Computed values

Crystal & Symmetry & Case & Method & Remark & Result \\
\hline
gallium monoarsenide & - & point defect Rh_Ga & HSE & unreliable, as a larger cell changes the relaxation energy greatly & mean phonon energy (hole capture at charge -1) 22 meV \\
zinc-blende GeSi & F-43m & Co on Si's site & HSE & unreliable, as a larger cell changes the relaxation energy greatly; this method missed its lab check on levels & mean phonon energy (electron capture at charge 0) 32 meV \\
zinc-blende BP & - & Zn on B's site & DD-RSH-CAM & a charge may not be stable; unreliable, as a larger cell changes the relaxation energy greatly; this method missed its lab check on levels & mean phonon energy (electron capture at charge 0) 81 meV \\
zinc-blende InP & F-43m & Ba on In's site & r²SCAN+rVV10 with HSE06 band edges & unreliable, as a larger cell changes the relaxation energy greatly; this method missed its lab check on levels & mean phonon energy (hole capture at charge -1) 17 meV \\